DFT results

When Ca2NiPtP2 (Pmc21, #26) is calculated with r2SCAN meta-GGA, the imaginary part of the interband dielectric function at 3 eV is 9.0 and the imaginary part of the interband dielectric function at 5 eV is 6.5. When HfTi2B6 (P6/mmm, #191) is calculated with r2SCAN meta-GGA, the imaginary part of the interband dielectric function at 3 eV is 13 and the imaginary part of the interband dielectric function at 5 eV is 9.1. When RhAs2 (Pnnm, #58) is calculated with r2SCAN meta-GGA, the imaginary part of the interband dielectric function at 0.5 eV is 2.2, the imaginary part of the interband dielectric function at 0.75 eV is 3.2, the imaginary part of the interband dielectric function at 1 eV is 4.9, the imaginary part of the interband dielectric function at 1.25 eV is 10, the imaginary part of the interband dielectric function at 1.5 eV is 11 and the imaginary part of the interband dielectric function at 2 eV is 14. When Pt2Cu3Ga (Pmm2) is calculated with r2SCAN meta-GGA, the imaginary part of the interband dielectric function at 0.5 eV is 42, the imaginary part of the interband dielectric function at 0.75 eV is 36, the imaginary part of the interband dielectric function at 1 eV is 30, the imaginary part of the interband dielectric function at 1.25 eV is 24, the imaginary part of the interband dielectric function at 1.5 eV is 20 and the imaginary part of the interband dielectric function at 2 eV is 22. We ran r2SCAN meta-GGA on RbPt3 (Pmmn, #59) and found that its imaginary part of the interband dielectric function at 3 eV is 4.0 and its imaginary part of the interband dielectric function at 5 eV is 3.2. We ran r2SCAN meta-GGA on Y5Ni2Bi (I4/mcm) and found that its imaginary part of the interband dielectric function at 0.5 eV is 71, its imaginary part of the interband dielectric function at 0.75 eV is 44, its imaginary part of the interband dielectric function at 1 eV is 31, its imaginary part of the interband dielectric function at 1.25 eV is 26, its imaginary part of the interband dielectric function at 1.5 eV is 19 and its imaginary part of the interband dielectric function at 2 eV is 15. When HfPd6Pt (P4/mmm, #123) is calculated with r2SCAN meta-GGA, the imaginary part of the interband dielectric function at 0.5 eV is 86, the imaginary part of the interband dielectric function at 0.75 eV is 58, the imaginary part of the interband dielectric function at 1 eV is 36, the imaginary part of the interband dielectric function at 1.25 eV is 27, the imaginary part of the interband dielectric function at 1.5 eV is 23 and the imaginary part of the interband dielectric function at 2 eV is 26. When Ti4Ru7Ge6 (Im-3m, #229) is calculated with r2SCAN meta-GGA, the imaginary part of the interband dielectric function at 0.5 eV is 95, the imaginary part of the interband dielectric function at 0.75 eV is 42, the imaginary part of the interband dielectric function at 1 eV is 19, the imaginary part of the interband dielectric function at 1.25 eV is 32, the imaginary part of the interband dielectric function at 1.5 eV is 49 and the imaginary part of the interband dielectric function at 2 eV is 31. We ran r2SCAN meta-GGA on Nb2Pd (P4/nmm, #129) and found that its imaginary part of the interband dielectric function at 3 eV is 21 and its imaginary part of the interband dielectric function at 5 eV is 14. We ran r2SCAN meta-GGA on Y6In5Sn (Immm, #71) and found that its imaginary part of the interband dielectric function at 0.5 eV is 28, its imaginary part of the interband dielectric function at 0.75 eV is 29, its imaginary part of the interband dielectric function at 1 eV is 41, its imaginary part of the interband dielectric function at 1.25 eV is 40, its imaginary part of the interband dielectric function at 1.5 eV is 31 and its imaginary part of the interband dielectric function at 2 eV is 23. We ran r2SCAN meta-GGA on KCuCoSe3 (P21/m, #11) and found that its imaginary part of the interband dielectric function at 0.5 eV is 15, its imaginary part of the interband dielectric function at 0.75 eV is 9.9, its imaginary part of the interband dielectric function at 1 eV is 4.0, its imaginary part of the interband dielectric function at 1.25 eV is 5.7, its imaginary part of the interband dielectric function at 1.5 eV is 5.8 and its imaginary part of the interband dielectric function at 2 eV is 12. We ran r2SCAN meta-GGA on LaPt4Ga2Al (R-3m) and found that its imaginary part of the interband dielectric function at 3 eV is 8.2 and its imaginary part of the interband dielectric function at 5 eV is 7.7.